Simulation summary

At the CCSD(T)//ωB97X-D3(BJ) level, the gas-phase dissociation ZrMeCl3 → ZrMeCl2 + Cl (remark: not checked against measurements) shows an energy required to break the bond at T = 0 K of 5.12 eV. According to r2SCAN-D4//ωB97X-D3(BJ), the gas-phase dissociation Ta(NtBu)Br3 → Ta(NtBu)Br2 + Br (remark: not checked against measurements) has an energy required to break the bond at T = 0 K of 4.32 eV. At the B2GP-PLYP-D3(BJ)//ωB97X-D3(BJ) level, P(O)H2 → P(O)H + H (gas phase) (remark: not checked against measurements) shows an energy required to break the bond at T = 0 K of 2.04 eV. At the B2GP-PLYP-D3(BJ)//ωB97X-D3(BJ) level, the gas-phase dissociation CoCp(OH2) → Co(OH2) + Cp (remark: not checked against measurements) shows an energy required to break the bond at T = 0 K of 3.61 eV. At the CCSD(T)//ωB97X-D3(BJ) level, the gas-phase dissociation 1-C6H12 → CH3CH2CH2CHCHCH2 + H (parent molecule: 1-hexene) (remark: not checked against measurements) shows an energy required to break the bond at T = 0 K of 3.61 eV. At the ωB97M-V//ωB97X-D3(BJ) level, the gas-phase dissociation AlCl(OiPr) → AlCl + OiPr (remark: not checked against measurements) shows an energy required to break the bond at T = 0 K of 2.66 eV. According to B2GP-PLYP-D3(BJ)//ωB97X-D3(BJ), the gas-phase dissociation GeH(OMe) → GeH + OCH3 (remark: not checked against measurements) has an energy required to break the bond at T = 0 K of 3.83 eV. At the ωB97M-V//ωB97X-D3(BJ) level, NHBr → NBr + H (gas phase) (remark: not checked against measurements) shows an energy required to break the bond at T = 0 K of 3.43 eV. At the ωB97M-V//ωB97X-D3(BJ) level, SnHCl → SnCl + H (gas phase) (remark: not checked against measurements) shows an energy required to break the bond at T = 0 K of 2.51 eV. At the B2GP-PLYP-D3(BJ)//ωB97X-D3(BJ) level, the gas-phase dissociation ZnEtI → ZnI + C2H5 (remark: not checked against measurements) shows an energy required to break the bond at T = 0 K of 2.75 eV. At the B2GP-PLYP-D3(BJ)//ωB97X-D3(BJ) level, SiH(CF3) → Si(CF3) + H (gas phase) (remark: not checked against measurements) shows an energy required to break the bond at T = 0 K of 3.17 eV. According to ωB97M-V//ωB97X-D3(BJ), the gas-phase dissociation RhCp(NMe3) → Rh(NMe3) + Cp (remark: not checked against measurements) has an energy required to break the bond at T = 0 K of 3.35 eV. According to PBE0-D3(BJ)//ωB97X-D3(BJ), AsHF2 → AsHF + F (gas phase) (remark: not checked against measurements) has an energy required to break the bond at T = 0 K of 4.49 eV. According to PBE0-D3(BJ)//ωB97X-D3(BJ), the gas-phase dissociation InMe(OH)2 → InMe(OH) + OH (remark: not checked against measurements) has an energy required to break the bond at T = 0 K of 3.58 eV. At the CCSD(T)//ωB97X-D3(BJ) level, the reaction IrF(CO)2(g) → IrF(CO)(g) + CO(g) (remark: not checked against measurements; includes a large, rough spin-orbit shift) shows an energy required to break the bond at T = 0 K of 2.56 eV. At the B2GP-PLYP-D3(BJ)//ωB97X-D3(BJ) level, the gas-phase dissociation RuCpEt(CO)2 → RuCpEt(CO) + CO (remark: not checked against measurements) shows an energy required to break the bond at T = 0 K of 1.68 eV.